orthorhombic GaHf4N2 in Cmcm / r²SCAN / density of electronic states at ε_F 0.31 per eV per atom
orthorhombic In2Au5Ba in Pnma / r²SCAN / density of electronic states at ε_F 0.35 per eV per atom
rhombohedral V2NbC2 in R-3m / r²SCAN / density of electronic states at ε_F 0.49 per eV per atom
Ag3(AsO4)2 in P-1 / r²SCAN / density of electronic states at ε_F 0.16 per eV per atom
BaSr5Zn6 in Cmmm / r²SCAN / density of electronic states at ε_F 0.65 per eV per atom
hexagonal NbK6P4 in P63mc / r2SCAN+rVV10 / density of electronic states at ε_F 0.90 per eV per atom
orthorhombic PtIrRuTa in Pmmm / r²SCAN / density of electronic states at ε_F 0.36 per eV per atom
rhombohedral GaNb2C in R-3m / r²SCAN / density of electronic states at ε_F 0.44 per eV per atom
hexagonal Fe12Ti2P7 in P-6 / r²SCAN / density of electronic states at ε_F 0.31 per eV per atom
tetragonal BiSn5In4 in P4/mmm / r²SCAN / density of electronic states at ε_F 0.46 per eV per atom
orthorhombic GaRh5Nb2 in Pbam / r²SCAN / density of electronic states at ε_F 0.18 per eV per atom
La6YIn2 in C2/m / r²SCAN / density of electronic states at ε_F 0.90 per eV per atom
Zr3NbZn2 in P4/mmm / r²SCAN / density of electronic states at ε_F 0.88 per eV per atom
rhombohedral Ba2Au6SiBi in R-3m / r²SCAN / density of electronic states at ε_F 0.25 per eV per atom
monoclinic TcSrBa2O6 in P21/c / r²SCAN / density of electronic states at ε_F 0.18 per eV per atom
hexagonal Ni6HfGe4 in P-6m2 / r²SCAN / density of electronic states at ε_F 0.63 per eV per atom